First-principles data

- O impurity at the Σ9 (221)[1$\bar{1}$0] symmetric tilt grain boundary in body-centered cubic W, solute concentration at the boundary of 1 atom/0.90 nm²: RPBE (remark: the same calculation in r2SCAN missed its lab check) segregation energy from an interstitial site in bulk W (negative if bound) (most stable site) -3.28 eV